Y4MgZnSe8 (F-43m) | r²SCAN (remark: doubtful: it includes the strain energy of another functional's geometry) | energy of mixing from Y2ZnSe4 and Y2MgSe4 in the Fd-3m structure 1.540 meV/atom